Calculated properties

PBEsol gives MgCd2Te3 [C2] (+1.5% shear strain between [100] and [010]) an average nearest-neighbor distance of 2.822 angstrom, a shortest Te nearest-neighbour distance of 2.811 angstrom and a longest Te bond length in the first coordination shell of 2.839 angstrom. PBEsol gives YAu₄Ga [Cmmm, no. 65] (fixed YCu₄Ga cell) an average nearest-neighbor distance of 2.526 angstrom and a first-shell ⟨d⟩ at the Au site of 2.512 angstrom. HSE06 predicts that Ba₂TlSbO₆ [Fm3̄m, no. 225] (under biaxial strain of -4.5% in the (001) plane, other dimensions fixed) has an average nearest-neighbor distance of 2.130 angstrom, a shortest Tl nearest-neighbour distance of 2.091 angstrom and a longest Tl bond length in the first coordination shell of 2.235 angstrom. r2SCAN predicts that W₄CuAgGa₂ [Pm, no. 6] (under biaxial strain of +3% in the (001) plane, other dimensions fixed) has an average nearest-neighbor distance of 2.681 angstrom, a shortest Ga nearest-neighbour distance of 2.645 angstrom and a longest Ga bond length in the first coordination shell of 3.276 angstrom. r2SCAN gives In₄Al₂NAs₅ [P3m1, no. 156] (under biaxial strain of -3% in the (0001) plane, other dimensions fixed) an average nearest-neighbor distance of 2.369 angstrom, a shortest In nearest-neighbour distance of 2.351 angstrom and a longest In bond length in the first coordination shell of 2.602 angstrom. r2SCAN predicts that TiNb₂Si₂ [P4/mbm, no. 127] (under biaxial strain of -2.25% in the (001) plane, other dimensions fixed) has an average nearest-neighbor distance of 2.467 angstrom, a shortest Nb nearest-neighbour distance of 2.538 angstrom and a longest Nb bond length in the first coordination shell of 2.638 angstrom. r2SCAN gives NaCuBrI [P3m1] (on the lattice of AgCuBrI) an average nearest-neighbor distance of 2.544 angstrom and an average Na-site bond length (4 nearest neighbors) of 2.755 angstrom. PBEsol gives FeNi7B4 [Cmm2] (+1.5% shear strain between [001] and [010]) an average nearest-neighbor distance of 2.105 angstrom, a shortest Ni nearest-neighbour distance of 2.096 angstrom and a longest Ni bond length in the first coordination shell of 2.690 angstrom. PBEsol predicts that GdCdAsO [P4/nmm, no. 129] (under biaxial strain of -2.4% in the (001) plane, other dimensions fixed) has an average nearest-neighbor distance of 2.500 angstrom, a shortest Gd nearest-neighbour distance of 2.275 angstrom and a longest Gd bond length in the first coordination shell of 2.275 angstrom. HSE06 predicts that Cd₆Zn₂Se₅Te₃ [P3m1, no. 156] (sheared by +1.5% between the [0001] and [11̄00] axes) has an average nearest-neighbor distance of 2.632 angstrom, a shortest Se nearest-neighbour distance of 2.468 angstrom and a longest Se bond length in the first coordination shell of 2.674 angstrom. r²SCAN+D3(BJ) gives MgSn₃O₄ [I4mm, no. 107] (fixed CdSn₃O₄ cell) an average nearest-neighbor distance of 2.070 angstrom and an average Mg-site bond length (4 nearest neighbors) of 1.994 angstrom. r2SCAN predicts that AgPb₂As₃ [Cc, no. 9] (fixed AgGe₂As₃ cell) has an average nearest-neighbor distance of 2.648 angstrom and an average Pb-site bond length (4 nearest neighbors) of 2.964 angstrom.